First-principles data

PBEsol predicts that HfPb2Si3N8 (Pm) (remark: doubtful) has a hole effective mass (harmonic mean over directions) of 1.287 m_0.

PBEsol predicts that ordered Cd0.5Hg0.5Te (P-4m2) has a D_calc of 6.867 g/cm³, an average nearest-neighbor distance of 2.813 Å, an average distance from Hg to its 4 nearest neighbors of 2.819 Å and an average distance from Cd to its 4 nearest neighbors of 2.811 Å.

PBE gives the (11-20) surface of ordered InAs0.75Sb0.25 (P3m1) (11.1 Å thick layer) a theoretical energy band gap of 0.59 eV.

HSE06@PBE predicts that neutral Si on the Sn site (8-fold site) in ordered Sn0.5Ge0.25Si0.25O2 (I-4) (24-atom supercell) has a theoretical width of the largest electronic gap close to E_F of 2.982 eV and a theoretical gap between the highest occupied and lowest unoccupied levels of 2.982 eV.

vdW-DF-cx predicts that Al7P3Sb4 (C2) has a hole effective mass (harmonic mean over directions) of 0.291 m_0.

LDA gives neutral Si on the C site in zinc-blende SiC (supercell of 54 atoms, under silicon-rich conditions) (remark: doubtful: it includes the strain energy of another functional's geometry) an E_form of 3.62 eV.

PBE predicts that hcp Hf (P63/mmc) has a D(E) averaged from about 0.2 eV below to about 0.2 eV above E_F of 0.793 states/eV per atom and an avg. Fermi velocity v_F of 3.994 10⁵ m/s.

PBE predicts that Te substituting for Cl in matlockite-type BaFCl (P4/nmm) (1 in 8) has a length of lattice vector a of 4.488 Å, a c lattice constant of 7.449 Å, an average nearest-neighbor distance at the 9-coordinate dopant site of 3.440 Å and a per-atom volume change ΔV/V_0 of 3.463 %.

PBEsol gives Pd3Au2Ag (Amm2) a mean atomic volume of 15.7 Å³/atom.

LDA predicts that ordered HfSe0.75S1.25 (Cm) has a theoretical energy band gap of 0.38 eV.

PBEsol gives the (0001) surface of Zr3CN (R-3) (10.5 Å film) an E_vac − E_F of 4.63 eV.

PBEsol gives a (11-20) film of Ta2BP (about 8 Å thick (on the ordered crystal's own axes), with C for the outermost B) an average nearest-neighbor distance of 2.253 Å, a vertical distance between the top and bottom atoms of 7.231 Å and a distance from a substituted site to the nearest host atom in the film of 2.128 Å.

r²SCAN+D3(BJ)-ATM predicts that the (11-20) surface of ordered Ga0.125Al0.875 (R-3m) (6.9 Å thick layer) (remark: doubtful: it includes the strain energy of another functional's geometry) has a surface energy σ of 1.15 J m-2.

HSE06 predicts that the (11-20) surface of CaMgTe2 (P3m1) (11.8 Å thick layer) has a theoretical energy band gap of 3.24 eV.

PBE predicts that MnFeS2O8 (C2/m) has a D_calc of 3.434 g/cm³, an average nearest-neighbor distance of 1.584 Å, a length of lattice vector a of 8.148 Å, a lattice parameter b of 5.344 Å, a c lattice constant of 6.728 Å and a lattice parameter β (conventional cell) of 90.84 °.

PBEsol gives the (11-20) surface of ordered Sc0.75In0.25N (R-3m) (6.4 Å thick layer) an E_vac − E_CBM of 3.07 eV.